{"compound": "Sr3MgN", "space_group": "Pm-3m", "method": "HSE", "average DOS within approximately ±0.4 eV of the Fermi level [states/eV per atom]": 0.608}
{"compound": "Bi6AuPt", "space_group": "C2/m", "system": "neutral gold vacancy (V_{Au}), supercell of 32 atoms", "method": "r²SCAN+SOC", "average DOS within approximately ±0.4 eV of the Fermi level [states/eV per atom]": 0.474}
{"compound": "MnS2", "space_group": "Pm", "method": "rVV10", "remark": "doubtful: the average over energy may be far from the value at the Fermi level itself, and can even change the other way", "average DOS within approximately ±0.4 eV of the Fermi level [states/eV per atom]": 0.290}
{"compound": "CuAu6Pd", "space_group": "P4/mmm", "system": "neutral copper antisite on the palladium site (Cu_{Pd}), supercell of 32 atoms", "method": "HSE", "average DOS within approximately ±0.4 eV of the Fermi level [states/eV per atom]": 0.243}
{"compound": "L12 InPt3", "space_group": "Pm-3m", "system": "substitutional gold impurity at the platinum site (Au_{Pt}), substituted fraction x = 1/24", "method": "HSE", "average DOS within approximately ±0.4 eV of the Fermi level [states/eV per atom]": 0.545}
{"compound": "Ag2TeSe4", "space_group": "Pbam", "system": "substitutional vanadium impurity at the tellurium site, substituted fraction x = 1/4", "method": "r²SCAN+rVV10", "average DOS within approximately ±0.4 eV of the Fermi level [states/eV per atom]": 0.322, "spin polarization ratio near the Fermi energy [%]": 15.84, "net spin magnetisation per cell [μB]": 1.305, "maximum site-projected spin moment [μB]": 1.802}
{"compound": "MnMoV2", "space_group": "Fm-3m", "system": "substitutional titanium impurity at the vanadium site (Ti_{V}), 25% Ti substitution", "method": "r²SCAN", "average DOS within approximately ±0.4 eV of the Fermi level [states/eV per atom]": 0.793}
{"compound": "Al3Ru2", "space_group": "I4/mmm", "system": "substitutional arsenic impurity at the ruthenium site (As_{Ru}), 25% As substitution", "method": "HISS", "average DOS within approximately ±0.4 eV of the Fermi level [states/eV per atom]": 0.149}
{"compound": "PdIr3Ca2Ge4", "space_group": "P-4m2", "system": "neutral germanium interstitial (Ge_{i}), supercell of 30 atoms", "method": "GGA-PBEsol", "average DOS within approximately ±0.4 eV of the Fermi level [states/eV per atom]": 0.467}
{"compound": "Nb8N", "space_group": "P4_2/mnm", "method": "r²SCAN+SOC", "average DOS within approximately ±0.4 eV of the Fermi level [states/eV per atom]": 0.859}
{"compound": "ZnIr4Ca2P3", "space_group": "P-4m2", "system": "neutral phosphorus vacancy (V_{P}) (5-fold site), supercell of 30 atoms", "method": "r²SCAN", "average DOS within approximately ±0.4 eV of the Fermi level [states/eV per atom]": 0.321}
{"compound": "In3CuAu12", "space_group": "Amm2", "system": "neutral gold vacancy (V_{Au}) (site 1 of 7), supercell of 32 atoms", "method": "HSE", "average DOS within approximately ±0.4 eV of the Fermi level [states/eV per atom]": 0.265}
{"compound": "CrFeIr2", "space_group": "Pmm2", "method": "DFT-LDA", "average DOS within approximately ±0.4 eV of the Fermi level [states/eV per atom]": 0.946}
{"compound": "Al3Pt2Ba2", "space_group": "C2/m", "method": "r²SCAN", "average DOS within approximately ±0.4 eV of the Fermi level [states/eV per atom]": 0.518, "polycrystalline shear modulus in the Voigt-Reuss-Hill approximation [GPa]": 31.20, "isotropic Young's modulus in the Voigt–Reuss–Hill (VRH) scheme [GPa]": 81.29, "ν (Hill average)": 0.302, "longitudinal sound velocity vl (polycrystalline) [km/s]": 3.872, "S-wave velocity of the polycrystalline material [km/s]": 2.060}
{"compound": "Al5CoNb", "space_group": "P4/mmm", "method": "r²SCAN", "average DOS within approximately ±0.4 eV of the Fermi level [states/eV per atom]": 0.444}
{"compound": "Sn3Cu2", "space_group": "P6_3/mmc", "method": "r²SCAN", "average DOS within approximately ±0.4 eV of the Fermi level [states/eV per atom]": 0.380}
{"compound": "Ga5IrZr", "space_group": "P4/mmm", "system": "substitutional germanium impurity at the gallium site (Ge_{Ga}) (12-fold site), substituted fraction x = 1/20", "method": "r²SCAN+SOC", "average DOS within approximately ±0.4 eV of the Fermi level [states/eV per atom]": 0.360}
{"compound": "Rh7FeMn4Si4", "space_group": "P-43m", "method": "GGA-PBEsol", "average DOS within approximately ±0.4 eV of the Fermi level [states/eV per atom]": 0.455, "spin polarization ratio near the Fermi energy [%]": 23.05, "maximum site-projected spin moment [μB]": 3.473}
{"compound": "Ni4PdTi", "space_group": "F-43m", "system": "substitutional iron impurity at the palladium site (Fe_{Pd}), substituted fraction x = 1/4", "method": "HSE", "average DOS within approximately ±0.4 eV of the Fermi level [states/eV per atom]": 0.358, "spin polarization ratio near the Fermi energy [%]": -4.65, "net spin magnetisation per cell [μB]": 10.08, "maximum site-projected spin moment [μB]": 3.659}
{"compound": "PdAu7", "space_group": "Fm-3m", "system": "Cd substituting for Pd, 1 in 4", "method": "HSE", "average DOS within approximately ±0.4 eV of the Fermi level [states/eV per atom]": 0.233}
{"compound": "Ga2Fe4Mn2C", "space_group": "P4/mmm", "method": "r²SCAN", "average DOS within approximately ±0.4 eV of the Fermi level [states/eV per atom]": 0.549, "spin polarization ratio near the Fermi energy [%]": -30.03, "maximum site-projected spin moment [μB]": 3.087}
{"compound": "Pt6Sr2BSb", "space_group": "R-3m", "system": "substitutional carbon impurity at the boron site (C_{B}), substituted fraction x = 1/4", "method": "DFT-LDA", "remark": "doubtful", "average DOS within approximately ±0.4 eV of the Fermi level [states/eV per atom]": 0.333}
{"compound": "AuBaGe", "space_group": "P2_13", "system": "substitutional platinum impurity at the gold site (Pt_{Au}), 25% Pt substitution", "method": "DFT-LDA", "average DOS within approximately ±0.4 eV of the Fermi level [states/eV per atom]": 0.485}
{"compound": "CuPd2Ca2Ge3", "space_group": "Pm", "method": "rev-vdW-DF2", "average DOS within approximately ±0.4 eV of the Fermi level [states/eV per atom]": 0.549}
{"compound": "AlSc3N2", "space_group": "P6_3/mmc", "system": "neutral aluminum vacancy (V_{Al}), supercell of 48 atoms", "method": "r²SCAN", "average DOS within approximately ±0.4 eV of the Fermi level [states/eV per atom]": 0.340}
{"compound": "ZnRuZr2", "space_group": "P4/mmm", "method": "GGA-PBEsol", "average DOS within approximately ±0.4 eV of the Fermi level [states/eV per atom]": 0.587}
{"compound": "NiPd3Se4", "space_group": "P4_2/m", "system": "substitutional antimony impurity at the palladium site (Sb_{Pd}) (site 1 of 2), substituted fraction x = 1/12", "method": "GGA-PBEsol", "average DOS within approximately ±0.4 eV of the Fermi level [states/eV per atom]": 0.253}
{"compound": "Sn4Ag2Ni3Pd3", "space_group": "P2/m", "system": "neutral silver vacancy (V_{Ag}) (site 2 of 2), supercell of 24 atoms", "method": "GGA-PBEsol", "average DOS within approximately ±0.4 eV of the Fermi level [states/eV per atom]": 0.421}
{"compound": "AlInSc2C", "space_group": "P4/mmm", "system": "substitutional zinc impurity at the indium site (Zn_{In}), 12.5% Zn substitution", "method": "HSE", "average DOS within approximately ±0.4 eV of the Fermi level [states/eV per atom]": 0.199}
{"compound": "SnGe4", "space_group": "C2/m", "system": "Al substituting for Sn, 1 in 6", "method": "r²SCAN", "average DOS within approximately ±0.4 eV of the Fermi level [states/eV per atom]": 0.073}
{"compound": "CuAu-type IrNb", "system": "substitutional antimony impurity at the niobium site (Sb_{Nb}), substituted fraction x = 1/16", "method": "HSE", "average DOS within approximately ±0.4 eV of the Fermi level [states/eV per atom]": 0.601}
{"compound": "Ni4Ag3In3", "space_group": "P-3m1", "system": "neutral Ni interstitial, 30-atom cell", "method": "GGA-PBEsol", "average DOS within approximately ±0.4 eV of the Fermi level [states/eV per atom]": 0.568}